sillenite bismuth silicon oxide
functional: GGA-PBE
unit-cell parameter a: 10.280 angstrom
measured: a = 10.104 Å (sillenite, single crystal)

B1 rubidium bromide
functional: BEEF-vdW
unit-cell parameter a: 7.091 angstrom
measured: a = 6.893 Å (NaCl type, powder, 300 K, X-ray diffraction)